Calculated properties

Within GGA-PBEsol, HgCa2O2I2 (space group C2/m, #12) is found to have a volume of 23.3 Å^3/atom.
LaAsO4 (space group I41/amd, #141) was studied in GGA-PBEsol, where its volume equals 14.9 Å^3/atom.